Relaxed structures from a DFT study of HCl adsorbed on Mo(110) precovered with 8.0 N per nm²

They can include metastable forms and reference structures, such as a clean host or a free molecule. Learned potentials proposed many of the starting structures, and made any amorphous part.

A slab (ClHMo64N9), relaxed in rev-vdW-DF2 with the first 32 atoms held:
75
Lattice="10.9074 0 0 -3.6358 10.2836 0 0 0 22.5" pbc="T T F"
Mo 0 0 6
Mo 2.727 0 6
Mo 5.454 0 6
Mo 8.181 0 6
Mo -0.909 2.571 6
Mo 1.818 2.571 6
Mo 4.545 2.571 6
Mo 7.272 2.571 6
Mo -1.818 5.142 6
Mo 0.909 5.142 6
Mo 3.636 5.142 6
Mo 6.363 5.142 6
Mo -2.727 7.713 6
Mo 0 7.713 6
Mo 2.727 7.713 6
Mo 5.454 7.713 6
Mo 0.909 1.285 8.226
Mo 3.636 1.285 8.226
Mo 6.363 1.285 8.226
Mo 9.089 1.285 8.226
Mo 0 3.856 8.226
Mo 2.727 3.856 8.226
Mo 5.454 3.856 8.226
Mo 8.181 3.856 8.226
Mo -0.909 6.427 8.226
Mo 1.818 6.427 8.226
Mo 4.545 6.427 8.226
Mo 7.272 6.427 8.226
Mo -1.818 8.998 8.226
Mo 0.909 8.998 8.226
Mo 3.636 8.998 8.226
Mo 6.363 8.998 8.226
Mo 8.179 0.022 10.434
Mo 4.554 2.573 10.402
Mo 6.357 5.176 10.406
Mo 2.748 7.698 10.385
Mo 5.425 7.689 10.444
Mo 8.161 7.713 10.441
Mo 7.267 10.27 10.428
Mo 5.452 0.004 10.545
Mo -0.886 2.551 10.469
Mo 1.839 2.562 10.456
Mo 7.282 2.576 10.511
Mo 0.932 5.104 10.457
Mo 3.642 5.146 10.5
Mo 9.077 5.141 10.479
Mo 0.005 7.702 10.502
Mo -0.926 10.262 10.459
Mo 8.13 3.909 12.563
Mo -0.933 6.392 12.603
Mo 6.341 9.035 12.573
Mo 3.589 0.99 12.721
Mo 0.933 1.289 12.749
Mo 2.832 3.66 12.672
Mo 5.527 4.165 12.693
Mo 1.683 6.093 12.736
Mo 4.345 6.679 12.722
Mo 1.08 8.754 12.678
Mo 3.767 9.326 12.687
Mo 9.148 1.381 12.763
Mo 6.207 1.557 12.774
Mo -0.063 3.809 12.802
Mo 7.243 6.523 12.84
Mo -1.822 8.904 12.826
N 2.726 7.72 13.333
N 4.557 2.593 13.431
N 7.292 10.18 13.748
N 7.558 0.629 13.794
N 1.455 2.852 13.791
N 5.705 5.755 13.791
N -0.259 9.672 13.772
N -2.256 7.274 13.888
N 0.279 5.477 14.019
Cl 9.243 3.118 14.639
H 0.221 5.466 15.044
